Calculated properties

Fr$_{2}$AmF$_{6}$ in P-3m1 by DFT (r2SCAN) → density-of-states mass of conduction electrons 18 m₀, effective conduction band density of states (300 K) 1.9e+21 cm^-3, ΔE to next CB (same spin) 0.08 eV, ΔE from CBM to opposite-spin CBM 1.90 eV, density of states effective mass of holes 18 m₀, effective density of states in the valence band at 300 K 2e+21 cm^-3
LaYGa in Pnma by DFT (r2SCAN) → μ_La 0.28 μB, μ_Y 0.16 μB, μ_Ga -0.08 μB
Sc$_{2}$RuAg$_{3}$ in P4/mmm by DFT (r2SCAN) → reflectance at 450 nm 44 %, reflectance at 550 nm 53 %, reflectance at 633 nm 58 %, reflectance at 650 nm 58 %
Cu2(PO4)(OH) in P21/c by DFT (r2SCAN) → net spin moment 0.0 μ_B/atom
SrHf$_{3}$N$_{4}$ in P6$_{3}$/mmc by DFT (r2SCAN) → reflectance at 450 nm 9 %, reflectance at 550 nm 68 %, reflectance at 633 nm 83 %, reflectance at 650 nm 82 %
Y$_{3}$Sc$_{5}$S$_{8}$ in R-3m by DFT (r2SCAN) → optical dielectric constant (real part, 633 nm) -6.3, imaginary part of the relative permittivity at 633 nm 1.9
C$_{8}$H$_{12}$IN$_{3}$ in P-1 by r2SCAN+rVV10 → effective mass of electrons at an angle of 11° to [1−11] 3.0 m₀, effective mass of electrons at an angle of 15° to [11−1] 6.2 m₀, effective mass of electrons at an angle of 21° to [011] 38 m₀
La$_{2}$HfO$_{5}$ in Pnma by r2SCAN shifted to the HSE06 gap → RI (long-wavelength limit) 1.99, optical dielectric constant 3.96, real refractive index (589 nm) 2.02, Δn (long-wavelength limit) 0.016, Δn(589 nm) 0.016, V-number 41
CrO in Cccm by r2SCAN+U shifted to the HSE06 gap → RI (long-wavelength limit) 2.35, optical dielectric constant 5.54, real refractive index (589 nm) 2.50, Δn (long-wavelength limit) 0.200, Δn(589 nm) 0.285, V-number 11
Pt$_{9}$Zn$_{2}$Ga in P4/mmm by DFT (r2SCAN) → average Bader volume per Pt atom 16.5 Å3, average Bader volume per Zn atom 9.7 Å3, average Bader volume per Ga atom 10.2 Å3
C$_{22}$H$_{28}$N$_{2}$O$_{4}$ in P-1 by r2SCAN+rVV10 → bulk modulus B 14 GPa
W$_{2}$MoS$_{6}$ in P3m1 by DFT (r2SCAN) → E$_{g}$ (r2SCAN, no SOC) 1.02 eV
CuIr₅Mg₂B₂ in P4/mbm by DFT (r2SCAN) → ρλ along the worst axis 36.3 ×10⁻¹⁶ Ω m²
La$_{11}$Co$_{4}$Ge$_{6}$ in C2/m by DFT (r2SCAN) → 5d orbital population per La atom (occupied states) 2.1, centre of gravity of the occupied La 5d states with respect to the Fermi energy -1.69 eV, 4f orbital population per La atom (occupied states) 0.2, centre of gravity of the occupied La 4f states with respect to the Fermi energy -1.21 eV, 3d orbital population per Co atom (occupied states) 7.8, centre of gravity of the occupied Co 3d states with respect to the Fermi energy -2.02 eV
KAlO$_{2}$ (potassium aluminate) in Fd-3m by DFT (r2SCAN) → potassium electric field gradient (V$_{zz}$) 0.00 ×10²¹ V/m², aluminum electric field gradient (V$_{zz}$) 0.00 ×10²¹ V/m², oxygen electric field gradient (V$_{zz}$) 2.12 ×10²¹ V/m², η$_{Q}$(O) 0.00, modulus of the oxygen nuclear quadrupole coupling e²Qq/h 1.31 MHz, highest NQR transition frequency for O 0.393 MHz
C14H40N6O16 in P-1 by r2SCAN+rVV10 → 2p orbital population per C atom (occupied states) 2.5, occupied C 2p band centre relative to the VBM -5.53 eV, 1s orbital population per H atom (occupied states) 0.5, occupied H 1s band centre relative to the VBM -6.25 eV, 2p orbital population per O atom (occupied states) 4.8, occupied O 2p band centre relative to the VBM -3.13 eV